Calculated properties

- rhombohedral Li4SnSb2 (space group R-3m): r2SCAN meta-GGA average Bader charge of Li 0.87 e, average Bader charge of Sn -0.01 e, average Bader charge of Sb -1.74 e
- tetragonal Be4B (tetraberyllium boride) (space group P4/nmm): r2SCAN meta-GGA average Bader charge of Be 1.23 e, average Bader charge of B -4.92 e
- monoclinic Na3WN3 (space group Cc): r2SCAN meta-GGA average Bader charge of Na 0.85 e, average Bader charge of W 2.34 e, average Bader charge of N -1.63 e
- orthorhombic La3Ag2Au9 (space group Immm): r2SCAN meta-GGA average Bader charge of La 1.74 e, average Bader charge of Ag 0.03 e, average Bader charge of Au -0.59 e
- monoclinic Cr5SnS8 (space group Cm): r2SCAN meta-GGA average Bader charge of Cr 1.37 e, average Bader charge of Sn 0.91 e, average Bader charge of S -0.97 e
- monoclinic CuTa2Te4 (space group Pm): r2SCAN meta-GGA average Bader charge of Cu 0.21 e, average Bader charge of Ta 1.14 e, average Bader charge of Te -0.62 e
- K2CaSnSe4 (space group I-42m): r2SCAN+rVV10 average Bader charge of K 0.80 e, average Bader charge of Ca 1.50 e, average Bader charge of Sn 1.22 e, average Bader charge of Se -1.08 e
- DyVO3 (space group Pnma): r2SCAN+U average Bader charge of Dy 2.18 e, average Bader charge of V 1.92 e, average Bader charge of O -1.37 e
- orthorhombic PdCu2Zn2 (space group Immm): r2SCAN meta-GGA average Bader charge of Pd -0.44 e, average Bader charge of Cu -0.04 e, average Bader charge of Zn 0.26 e
- orthorhombic IrPtZn6 (space group Pmm2): r2SCAN meta-GGA average Bader charge of Ir -1.15 e, average Bader charge of Pt -1.11 e, average Bader charge of Zn 0.38 e
- monoclinic V3Ni7 (space group C2/m): r2SCAN meta-GGA average Bader charge of V 1.04 e, average Bader charge of Ni -0.45 e
- Sc2IrGe2 (space group P4/mbm): r2SCAN meta-GGA average Bader charge of Sc 1.54 e, average Bader charge of Ir -1.38 e, average Bader charge of Ge -0.85 e
- Y2MnNi3P4 (space group P-4m2): r2SCAN meta-GGA average Bader charge of Y 1.77 e, average Bader charge of Mn 0.63 e, average Bader charge of Ni -0.16 e, average Bader charge of P -0.92 e
- K3La2CeO6 (space group C2/m): r2SCAN+U average Bader charge of K 0.81 e, average Bader charge of La 2.04 e, average Bader charge of Ce 2.03 e, average Bader charge of O -1.42 e
- triclinic C32H22F2N6NiS4 (space group P-1): r2SCAN+rVV10 average Bader charge of Ni 0.56 e, average Bader charge of C 0.21 e, average Bader charge of N -1.31 e, average Bader charge of H 0.11 e, average Bader charge of S -0.08 e, average Bader charge of F -0.69 e
- LaIn2SnTe4 (space group P2/m): r2SCAN+rVV10 average Bader charge of La 1.67 e, average Bader charge of In 0.61 e, average Bader charge of Sn 0.67 e, average Bader charge of Te -0.89 e
- Ta2Nb10InSn3 (space group Pmmm): r2SCAN meta-GGA average Bader charge of Ta 0.24 e, average Bader charge of Nb 0.32 e, average Bader charge of In -0.80 e, average Bader charge of Sn -0.95 e
- orthorhombic ScPtSi (space group Pnma): r2SCAN meta-GGA average Bader charge of Sc 1.66 e, average Bader charge of Pt -2.01 e, average Bader charge of Si 0.35 e
- rhombohedral RbAg2YCl6 (space group R3): r2SCAN+rVV10 average Bader charge of Rb 0.88 e, average Bader charge of Ag 0.62 e, average Bader charge of Y 2.18 e, average Bader charge of Cl -0.72 e
- orthorhombic Sr8InAl2 (space group Immm): r2SCAN meta-GGA average Bader charge of Sr 1.08 e, average Bader charge of In -2.83 e, average Bader charge of Al -2.89 e
- Sr2CoPdN (space group P4/mmm): r2SCAN meta-GGA average Bader charge of Sr 1.36 e, average Bader charge of Co 0.17 e, average Bader charge of Pd -1.33 e, average Bader charge of N -1.56 e
- EuNiGe2 (space group Cmcm): r2SCAN meta-GGA average Bader charge of Eu 1.36 e, average Bader charge of Ni -0.45 e, average Bader charge of Ge -0.45 e
- cubic Ti3AuC (space group Pm-3m): r2SCAN meta-GGA average Bader charge of Ti 1.53 e, average Bader charge of Au -2.34 e, average Bader charge of C -2.24 e
- orthorhombic Hf3Co4Si4 (space group Immm): r2SCAN meta-GGA average Bader charge of Hf 1.64 e, average Bader charge of Co -0.60 e, average Bader charge of Si -0.63 e
- hexagonal K2NaAs (space group P63/mmc): r2SCAN+rVV10 average Bader charge of K 0.70 e, average Bader charge of Na 0.75 e, average Bader charge of As -2.14 e
- hexagonal Hf3Ir2PdAl3 (space group P-62m): r2SCAN meta-GGA average Bader charge of Hf 1.70 e, average Bader charge of Ir -3.15 e, average Bader charge of Pd -3.10 e, average Bader charge of Al 1.44 e
- Rb2PbCdCl6 (space group Fm-3m): r2SCAN+rVV10 average Bader charge of Rb 0.91 e, average Bader charge of Pb 1.33 e, average Bader charge of Cd 1.22 e, average Bader charge of Cl -0.73 e
- monoclinic C2H5Cu2N5O5S (space group P21/c): r2SCAN+rVV10 average Bader charge of Cu 1.19 e, average Bader charge of C 1.62 e, average Bader charge of O -1.36 e, average Bader charge of N -1.08 e, average Bader charge of H 0.51 e, average Bader charge of S 4.04 e
- Ni4Mo4O17(O2) (space group P1): r2SCAN+U average Bader charge of Ni 1.46 e, average Bader charge of Mo 2.78 e, average Bader charge of O -0.89 e
- tetragonal Cu2GeF6 (space group P42/mnm): r2SCAN meta-GGA average Bader charge of Cu 0.87 e, average Bader charge of Ge 2.75 e, average Bader charge of F -0.75 e
- tetragonal ordered Mg0.2Cd0.8O (space group I-4): r2SCAN meta-GGA average Bader charge of Mg 1.73 e, average Bader charge of Cd 1.19 e, average Bader charge of O -1.30 e
- tetragonal Mg2AgGa (space group P4/mmm): r2SCAN meta-GGA average Bader charge of Mg 1.56 e, average Bader charge of Ag -1.60 e, average Bader charge of Ga -1.51 e